* Au2In5Sn3 (space group P1): HISS (remark: doubtful) density of states within about 0.4 eV of the Fermi level 0.329 states/eV per atom, energy of mixing from AuSn4 and AuIn4 in the Ccce structure -16.16 meV/atom
* ordered GaP0.4As0.2Sb0.4 (space group I-4m2): PET-MAD-S 1.6 (machine-learned potential) (remark: without LO-TO splitting) highest zone-center phonon frequency 348 cm-1
* ScRhIn5 (space group P4/mmm): PBEsol (remark: without LO-TO splitting) highest zone-center phonon frequency 207 cm-1
* Na3TeH (space group Pm-3m): PET-MAD-S 1.6 (machine-learned potential) volume 20.8 Å³/atom